Computed values

## S at the Σ3 (112)[1-10] symmetric tilt grain boundary in bcc W, one solute atom per 0.74 nm²
DFT (r2SCAN) results
remark: this method missed its lab check
segregation energy from a substitutional site in bulk W (negative if bound) (most stable site): -0.74 eV

## reaction Al(Me-amd)Cl* → AlCl* + Me-amd* on Al-terminated Ni2Al3(10-11), Me-amd: N,N'-dimethylacetamidinate
r2SCAN+rVV10//rev-vdW-DF2 results
remark: the same calculation in rev-vdW-DF2 missed its lab check
activation barrier from the adsorbed reactant: 0.87 eV

## the reaction Ir(cod)(Cp)* → Ir(Cp)* + cod* on Ir(111) precovered with 7.4 O per nm², 1.61 nm² cell, cod: 1,5-cyclooctadiene
optB88-vdW//rev-vdW-DF2 results
remark: the same calculation in rev-vdW-DF2 missed its lab check on clean surfaces' barriers; any barrier to entering the layer is left out; DFT didn't follow the whole path
energy of the transition state relative to the gas-phase reactant: -0.45 eV

## InAl$_{3}$P$_{4}$ (space group P-43m), Na on the Al site (Na$_{Al}$), chemically ordered alloy
r2SCAN with HSE06 band edges results
remark: the host's gap may be too narrow
transition level above valence band (+1/0): 0.26 eV
transition level below conduction band (+1/0): 2.14 eV

## cubic Y$_{2}$O$_{3}$ (space group Ia-3), N-H pair (N$_{O}$–H$_{i}$), charge +1, spin 1/2, about C1 symmetry, nucleus: O with 4 Y at 2.17 to 2.35 Å, 4.6 Å from the atom with the most spin
r2SCAN on HSE06 geometries results
remark: this charge is never the stable one; in a test radical the isotropic part was over 25% off the all-electron value
isotropic ¹⁷O hyperfine coupling a: -2.95 MHz
axial ¹⁷O hyperfine coupling b (A∥ = a + 2b): -2.79 MHz

## α-cristobalite SiO$_{2}$(101) surface with 4.9 single silanol groups/nm², reaction Si-O-H* + Sn(NMe2)4 → Si-O-Sn(NMe2)3* + HNMe2 (next cycle's ligand exchange; following O-H* + SiCl4 → O-SiCl3* + HCl and then O-SiCl3* + H2O → O-SiCl2(OH)* + HCl and then O-SiCl2(OH)* + H2O → O-SiCl(OH)2* + HCl and then O-SiCl(OH)2* + H2O → O-Si(OH)3* + HCl; the grafted Si is bonded to one O of the surface), in-plane supercell area of 1.63 nm²
transition-state theory on RPBE//r2SCAN+rVV10 results
remark: r2SCAN+rVV10 missed its lab check on barriers
log10 of the rate constant of crossing the barrier in s⁻¹ (from the adsorbed state, 100 °C): 5.7

## Ge, Bi-N pair (Bi$_{Ge}$–N$_{Ge}$), most stable configuration of each charge state
hybrid DFT (HSE06) results
relaxation volume (charge 0): -8.7 Å³
slope of the formation energy with tensile biaxial strain in the (001) plane (charge 0): 51 meV/%
slope of the formation energy with tensile strain under uniaxial stress along [110] (charge 0, minimum over orientations): -38 meV/%
slope of the formation energy with tensile strain under uniaxial stress along [110] (charge 0, maximum over orientations): 88 meV/%

## α-Al$_{2}$O$_{3}$, Zn-vacancy pair (Zn$_{Al}$–V$_{Al}$), most stable configuration of each charge state
hybrid DFT (HSE06) results
remark: the spin is unsure; the supercell may bias an open shell's anisotropy; not checked against measurements
change in formation energy at a hydrostatic volume change of -1.5% (charge -1, Fermi level at the valence band top): 215 meV
change in formation energy at a hydrostatic volume change of +1.5% (charge -1, Fermi level at the valence band top): -233 meV
change in formation energy at -2% biaxial strain in the (001) plane (charge -1, Fermi level at the valence band top): 295 meV
change in formation energy at +2% biaxial strain in the (001) plane (charge -1, Fermi level at the valence band top): -686 meV
change in formation energy at -1% strain under uniaxial stress along [100] in the most favourable orientation (charge -1, Fermi level at the valence band top): 49 meV
change in formation energy at +1% strain under uniaxial stress along [100] in the most favourable orientation (charge -1, Fermi level at the valence band top): -130 meV

## gaseous NBr2, name: nitrogen dibromide
binary-encounter-Bethe (BEB) theory on G0W0 levels//ωB97X-D3(BJ) results
remark: not checked against measurements
electron-impact ionization rate coefficient (Maxwellian electrons, kT = 2 eV): 2.8e-16 m³/s
electron-impact ionization rate coefficient (Maxwellian electrons, kT = 3 eV): 2.4e-15 m³/s
electron-impact ionization rate coefficient (Maxwellian electrons, kT = 5 eV): 1.5e-14 m³/s
electron-impact ionization rate coefficient (Maxwellian electrons, kT = 10 eV): 7.7e-14 m³/s

## oxygen vacancy in amorphous In–Sb–O (In:Sb = 5:1), mean over sites, Fermi level at the conduction band minimum, against ½O$_{2}$
hybrid DFT (HSE06) results
remark: a learned potential made the glass; not checked against measurements
formation energy (charge +2): 2.27 eV

## amorphous indium-gallium oxide (1:2 In:Ga), O atom (bonded to 1 In and 2 Ga at 1.84 to 2.15 Å) (the lower in coupling of 2 such), defect-free, melt-quenched sample 7
DFT (r2SCAN) results
remark: such values missed their lab check; a learned potential made the glass
quadrupole coupling C_Q of ¹⁷O: 4.91 MHz
field-gradient asymmetry η: 0.23

## thermal ALD of Mo5Si3 on Si-terminated Mo5Si3(110) from MoH2Cp2, then SiCl4, then H2, doses: 10 Pa for 2 s then 100 Pa for 10 s then 100 Pa for 10 s, with 5 s purges
a mean-field microkinetic model on RPBE//rev-vdW-DF2 (worse than guessing on published processes) results
remark: this model missed its lab check; the model has no sink for the precursor's carbon, so any that stays limits growth; some by-products' volatility is assumed; no growth of Mo5Si3; that may be false, as this functional puts deposition too far uphill
net Mo growth per cycle (400 °C): 0.00 atoms/nm²
net Si growth per cycle (400 °C): 0.00 atoms/nm²